Formula  Space group  Case  Method  Result
tetragonal CoCuAl$_{2}$  P4/mmm  -  DFT-LDA  V/N 12 A^3/atom
trigonal ordered In$_{0.75}$Ga$_{0.25}$P  P3m1  +2% uniaxial strain along [1-100], other dimensions held  r2SCAN meta-GGA  strain-induced change in total energy 3.654 meV/atom; σ (uniaxial, tension positive) 2.403 GPa